Calculated properties

crystal & symmetry & system & theory & substitutional energy [eV] \\
\hline
silver thallium aluminum sulfide (Ag2TlAlS4) & I-4 & Ge_Al center, 1 of 4 replaced & DFT (r2SCAN) & 2.82 \\
SrRuIrSi2 & I-4m2 & Pt substituting for Ru, 1 in 5 & r²SCAN+SOC & -0.49 \\